HSE06 gives a two-dimensional (2D) nanosheet of h-BN [P6₃/mmc] (1 ML) an electron affinity of 0.95 eV. Measurements on BN (cubic, F-43m) find an electron affinity of -0.3 eV.

r²SCAN predicts that the (110) ordered Zr₀.₅Ti₀.₅Fe surface [P4/mmm] (d_slab = 4.3 Å) (remark: doubtful) has a mean distance to the nearest neighbour of 2.449 Å, a distance between the film's outermost nuclei of 2.654 Å and a shortest distance between two atoms of 2.387 Å.

r²SCAN gives Se-site Sb (Sb(Se)) in fischesserite (AuAg₃Se₂) (on 1 of 8 sublattice sites) a lattice constant a of 10.06 Å, a mean distance from the doped site to its 7 nearest neighbours of 2.815 Å and a change in volume per atom of 0.974 %.

HSEsol predicts that a (110)-oriented film of Au₅Y₄La (film thickness ~10 Å) (remark: doubtful) has a density of states within about 0.2 eV of the Fermi level of 0.732 states/eV per atom.

r²SCAN+D3(BJ) predicts that the (100) surface of Na2CN2 [C2/m] (14.2 Å film) has an ionization potential of 4.29 eV.

PBEsol predicts that the (001) Al₈Au surface [I4/mmm] (d_slab = 6.0 Å) has a surface energy of 1.08 J/m².

PBEsol predicts that ZnAu₇ [Fm3̄m] has a density of states within about 0.4 eV of the Fermi level of 0.309 states/eV per atom.

PBEsol predicts that BiTa₃K₄O₁₂ [Im3̄m] has a computed band gap of 0.73 eV.

r²SCAN+rVV10 predicts that Ti-site Pb (Pb(Ti)) in Au₄Ti [C2/m] (on 1 of 6 sublattice sites) has a density of states within about 0.4 eV of the Fermi level of 0.482 states/eV per atom.

r²SCAN gives a neutral N vacancy (4-fold site) in Ca5TaN4F2 [Amm2] (36-atom cell) a largest shift of a host atom of 0.338 Å.

MS-B86bl gives a neutral C interstitial defect (Cᵢ) in Pt₈LaBaB₂ [P6/mmm] (supercell of 36 atoms) a density of states within about 0.4 eV of the Fermi level of 0.399 states/eV per atom.

r²SCAN predicts that In₁₁ZnAs₁₀Sb₂ [Fmm2] has a lattice constant a of 8.652 Å, a lattice constant b of 8.701 Å and a lattice constant c of 36.93 Å.

r²SCAN gives a neutral In vacancy (V(In)) in AlGa₃In₄Se₈ [P4̄2m] (supercell of 32 atoms) (remark: doubtful: a reported test of magnetic order or of stability may not show what is said of it) a density of states within about 0.4 eV of the Fermi level of 0.225 states/eV per atom.

HSE06 gives Co-site Fe (Fe(Co)) in double perovskite CoSr₂TeO₆ (on 1 of 4 sublattice sites) (remark: doubtful) a computed widest gap near the Fermi level of 1.569 eV.

vdW-DF2 predicts that the (010) Y₆C₂PS₃ surface [C2/m] (d_slab = 11.3 Å) has a work function of 2.28 eV.

r²SCAN+D3(BJ)-ATM predicts that a neutral Ga vacancy (Vac(Ga)) in GaPtV₆ [Pm3̄] (supercell of 32 atoms) has a density of states within about 0.4 eV of the Fermi level of 1.146 states/eV per atom.

PBEsol gives the (100) YBa₂O₃F surface [P4/nmm] (d_slab = 4.3 Å) a surface energy of 0.58 J/m².

r²SCAN gives In-site Ga (Ga(In)) in InAg₅ [P6̄2m] (on 1 of 6 sublattice sites) a density of states within about 0.4 eV of the Fermi level of 0.268 states/eV per atom.

HSE06 gives a neutral Ti-on-Zr antisite defect (Ti(Zr)) in TiZr₂HfO₈ [C2/m] (36 atoms per supercell, pure elements as reference) a formation energy of 1.10 eV.

r²SCAN+rVV10 gives the (100) Al₄GaAs₄Sb surface [I4̄m2] (d_slab = 4.1 Å) a computed smallest direct gap of 1.660 eV.

PBEsol predicts that the (110) RhTi₂ surface [I4/mmm] (d_slab = 6.4 Å) has a surface energy of 2.37 J/m².

PBEsol gives ReRb₂Br₆ [Fm3̄m] (remark: not the ground state) a formation energy of -1.14 eV per atom.

MACE-MPA-0 (machine-learned potential) gives Si-site Cu (Cu(Si)) in PtHfSi [Pnma] (on 1 of 8 sublattice sites) a substitution energy of 1.24 eV.

BEEF-vdW predicts that TiZrGe [I4/mmm] (remark: doubtful: it includes the strain energy of another functional's geometry) has a formation energy of -0.71 eV per atom.